Compound; System; Theory; Remark; Harmonic vibrational frequency [cm⁻¹]
amorphous SiO2 surface with 4.1 OH groups per nm²; "band of the bend of OH bonded to Si (the highest in wavenumber of 3 such; one mode per cell) at the reacting site before the step O-H* + (O)2Hf(NEtMe)2* → (O)3Hf(NEtMe)* + HNEtMe (earlier: Hf(NEtMe)4 binds at O-H and loses NEtMe as HNEtMe, then the grafted group loses NEtMe as HNEtMe to another O-H), A_cell = 1.5 nm²"; DFT-PBEsol; "such values missed their lab check in r2SCAN+rVV10; one small patch, and a learned potential made the glass"; 1165